DFT results

| crystal | symmetry | method | E_form [eV/atom] |
|---|---|---|---|
| Gd4S12Si3 | P21/c | r2SCAN | -1.6 |
| Fr2P2Pt | Cmcm | r2SCAN+rVV10 | -0.6 |
| CrCsCuF6 | Imma | r2SCAN+U | -2.7 |
| PtRhY | Imma | r2SCAN | -1.0 |
| C20H28MgNa2O26 | C2/m | r2SCAN+rVV10 | -1.0 |
| HfRhTi | P4/nmm | r2SCAN | -0.6 |
| V4CoRh4 | I4/mmm | r2SCAN | -0.3 |
| ScAu3Zn2 | P-3m1 | r2SCAN | -0.5 |
| NpCmPo6 | Amm2 | r2SCAN+rVV10 | -0.8 |
| C10H10F3NO7 | P-1 | r2SCAN+rVV10 | -0.7 |
| NbNi5Pt2 | Pbam | r2SCAN | -0.3 |
| LaYPd4Si4 | P4/mmm | r2SCAN | -1.0 |
| InOSc3 | Cm | r2SCAN | -1.5 |
| BaFeO6Pu | P-31c | r2SCAN+U | -2.5 |
| O6PuTeTl | Ima2 | r2SCAN+U | -1.8 |
| RbCdSbS3 | P21/m | r2SCAN+rVV10 | -0.8 |